Computed values

## scission of surface-bound CH3C(C)C(CH)CH3 into surface-bound CH3C(C)CCH3 and CH on Ru(0001)
RPBE//rev-vdW-DF2 results
remark: not checked against measurements
reaction energy for separately adsorbed reactants and products: 0.14 eV

## the reaction Co(CH3N(CH2)CH2CH2N(CH3)CH3)Cl2* → CoCl2* + CH3N(CH2)CH2CH2N(CH3)CH3* on Al/Co-terminated CoAl(110)
optB88-vdW//rev-vdW-DF2 results
remark: this method puts whole depositions too far uphill
reaction energy for separately adsorbed reactants and products: -0.01 eV

## amorphous HfO2 with 6.7 OH per nm², reaction O-H* + Hf(MeCp)2Me(OMe) → O-Hf(MeCp)2(OMe)* + CH4 (Hf(MeCp)2Me(OMe) = methoxo(methyl)bis(methylcyclopentadienyl)hafnium), 1.19 nm² cell
ωB97M-V//r²SCAN+rVV10 results
remark: not checked against measurements; one patch of a glass that a learned potential made
energy of the adsorbed products relative to the separated reactants: -2.81 eV
energy of the separated products relative to the separated reactants: -2.46 eV
ΔE_des (gaseous product): 0.36 eV

## reaction star-C4* → CCC* + C* on Ru/Si-terminated CsCl-type RuSi(110), star-C4: three bare carbon atoms around a fourth
rev-vdW-DF2 results
remark: not checked against measurements
reaction energy for separately adsorbed reactants and products: -0.11 eV

## a-TiO2 (4.1 OH/nm²), reaction O-H* + HfCl4 → O-HfCl3* + HCl at a full inhibitor layer of bis(dimethylamino)dimethylsilane (bound by SiMe2(NMe2)2 + H* → SiC4H12N* + C2H7N; 2.0 per nm²), less one molecule per cell,, surface cell area 1.46 nm²
rev-vdW-DF2//r²SCAN+rVV10 results
remark: not checked against measurements; one patch of a glass that a learned potential made
energy of the separated products relative to the separated reactants: -0.76 eV

## reaction O2* → 2 O* on Ir(111) precovered with 1.2 (MeCp) per nm², supercell area of 1.61 nm²
optB88-vdW//rev-vdW-DF2 results
remark: not checked against measurements
reaction energy for separately adsorbed reactants and products: -2.23 eV

## *CH2CH(CH)O + *O → *CH2CH(C)O + *OH on Mo(111)
optB88-vdW//rev-vdW-DF2 results
remark: not checked against measurements
reaction energy for separately adsorbed reactants and products: -0.05 eV

## hydroxylated α-cristobalite SiO2(101) with 4.9 single silanols per nm², reaction O-Zr(C5H5)(NMe2)2* + O3 → O-Zr(NMe2)2(C5H5O3)* (oxidant's insertion; following O-H* + ZrCp(NMe2)3 → O-Zr(C5H5)(NMe2)2* + HNMe2; the grafted Zr is bonded to one O of the surface), 1.63 nm² supercell
r²SCAN+rVV10 results
remark: not checked against measurements
E_rxn (product vs. separated reactants): -0.88 eV

## reaction SiClOC(CH3)(CHC(CH3)(O))* → SiOC(CH3)(CHC(CH3)(O))* + Cl* on Ni/Si-terminated NiSi(010) (axes b < a < c)
rev-vdW-DF2 results
remark: not checked against measurements
reaction energy for separately adsorbed reactants and products: 0.29 eV

## clean (100) surface of TiN, reaction [CH3S]* + MoCl5 → Cl* + [CH3S]MoCl4* at a full inhibitor layer of methanethiol (bound by MeSH → CH3S* + ½ H2; 6.2 per nm²), less one molecule per cell,, surface cell area 1.78 nm²
optB88-vdW//r²SCAN+rVV10 results
remark: not checked against measurements
energy of the separated products relative to the separated reactants: -0.44 eV

## *CH3CHC(O)CHCHCHCH → *CH3CHC(O)CHCHCHC + *H over Rh(111)
rev-vdW-DF2 results
remark: not checked against measurements
reaction energy for separately adsorbed reactants and products: -0.10 eV

## surface decomposition of SiCl4* to SiCl3* + Cl* on the Si termination of CoSi2(111)
RPBE//rev-vdW-DF2 results
remark: not checked against measurements
reaction energy for separately adsorbed reactants and products: -0.33 eV